Compound & Symmetry & Theory & Remark & net magnetic moment μ [Bohr magnetons per atom] \\
\hline
CuFeO(OH)₂F & P1 & r2SCAN+U+rVV10 & the magnetic order is undecided & 0.5 \\
BaV₂O₂F₈ & I4̄2d & HSE06 hybrid DFT & - & 0.0 \\
GdLuY₂RuBr₅ & P1 & r2SCAN meta-GGA & the magnetic order is undecided & 0.8 \\
Hf₂GeN₄ & Pnma & HSE06 hybrid DFT & - & 0.0 \\
YFeRhSi₂ & P4/nmm & r2SCAN meta-GGA & - & 0.0 \\
Fe3Co4 & R3 & r2SCAN meta-GGA & - & 2.2 \\
Mn₃Ni₁₄Be₈Si₃ & P4/nmm & r2SCAN meta-GGA & - & 0.0 \\
Ag₂FeGaTe₄ & P4̄m2 & r2SCAN+rVV10 & - & 0.0 \\
AlMo2N5 & P-1 & r2SCAN meta-GGA & - & 0.0 \\
CoAgSnGe₂ & Pmmn & r2SCAN meta-GGA & - & 0.0 \\
K₂TiO₂Te & Cmcm & r2SCAN+rVV10 & - & 0.0 \\
NiSi2O5 & Pbcn & r2SCAN+U & - & 0.0 \\
Ba2IrO3N & Immm & r2SCAN meta-GGA & - & 0.0 \\
SrHf₂CoP₄ & P3m1 & r2SCAN meta-GGA & the magnetic order is undecided & 0.1 \\
potassium hexafluoroantimonate & Fm3̄m & r2SCAN meta-GGA & - & 0.0 \\
Fe₃GaO₄F₄ & Pm & r2SCAN+U & - & 0.4 \\
ordered Mg₀.₈Cd₀.₂S & I4̄m2 & r2SCAN meta-GGA & - & 0.0 \\
CaF2 & P42/mnm & r2SCAN+U & - & 0.0 \\
Mg2Sc2Te5 & C2/m & r2SCAN meta-GGA & - & 0.0 \\
VSi₆C₆HS₂ & P3m1 & r2SCAN meta-GGA & the magnetic order is undecided & 0.0 \\
NiAlO2 & C2/m & HSE06 hybrid DFT & - & 0.0 \\
Cs₂Ag₃ZrF₁₂ & C2 & r2SCAN meta-GGA & - & 0.0 \\
AuAl₂TiS₅ & P2₁/m & r2SCAN+rVV10 & - & 0.0 \\
Cr3Mn2 & P-421m & r2SCAN+rVV10 & - & 0.3 \\